Sc₂SeTe₂ [R3̄m, rhombohedral], biaxial ε∥ = +0.8%, (0001) plane / r2SCAN+rVV10 / lattice parameter a: 4.027 Å / lattice constant c: 29.66 Å / mass per unit volume: 5.071 g cm⁻³ / average nearest-neighbor distance ⟨dNN⟩: 2.833 Å / shortest Sc–neighbor distance in the first coordination shell: 2.822 Å / first-shell Sc bond distance (max.): 2.877 Å
BaCuZnGe₂ [I4̄m2, tetragonal] / r²SCAN / theoretical E_gap: 0.00 eV
Ga₂Se₂Te [R3m, rhombohedral] / r2SCAN+rVV10 / theoretical E_gap: 0.00 eV
Ba₄Sr₃MgSi₄ [Pm, monoclinic] / r²SCAN / theoretical E_gap: 0.31 eV
InGa₆Sb₇ [R3m, rhombohedral] / HSE / theoretical minimum vertical band gap: 0.436 eV
NbAl₆ [C2/m, monoclinic] / r²SCAN / incompressibility: 105 GPa
Ga₂SiO [I4̄2d, tetragonal] / GGA-PBEsol / heat of formation: -0.55 eV atom⁻¹
C10H6F6N2O2 [P-1], at 2 GPa / revM11 / theoretical minimum vertical band gap: 9.272 eV